DFT results

Fe11Si5 (space group Pm-3m) by r2SCAN → electronic density of states near the Fermi level (within about 0.4 eV) 0.720 states/eV per atom, spin polarization around the Fermi energy -10.92 %, largest local magnetic moment (spin contribution) 2.828 μB